Calculated properties

* K2CdGeSe2S2 (space group C2): PBEsol+D3(BJ) (remark: doubtful: it includes the strain energy of another functional's geometry) energy of mixing from K2CdGeSe4 and K2CdGeS4 in the I-42m structure 5.720 meV/atom